ordered InSb$_{0.125}$P$_{0.125}$As$_{0.75}$ (Cm, No. 8) was studied in optB88-vdW, where its alloy formation enthalpy from the Cm parent compounds In$_4$PAs$_3$ and In$_4$SbAs$_3$ equals 4.622 meV/atom.